First-principles data

Formula; Space group; System; Theory; Remark; Result
Al5N2P2Sb; R3m, #160; +1.5% uniaxial strain along [11-20]; DFT-LDA; doubtful; density of states within about 0.2 eV of the Fermi energy 0.200 states/eV per atom
Cd4SSe2Te; Amm2; -; PET-OMat-S+D3(BJ) (machine-learned potential); -; enthalpy of formation -0.51 eV atom⁻¹